DFT results

At the DFT-PBEsol level, monoclinic BaAs (space group C2/m) shows an average distance from the As site to its first coordination shell of 2.490 Å.
According to DFT-r2SCAN, monoclinic SrAs3 (space group C2/m) has an average distance from the As site to its first coordination shell of 2.433 Å.
According to DFT-r2SCAN, monoclinic Sr2As2O2S3 (space group C2/m) has an average distance from the As site to its first coordination shell of 1.742 Å.
According to DFT-r2SCAN, YInGaAlAs4 (space group Pm) has an average distance from the As site to its first coordination shell of 2.561 Å.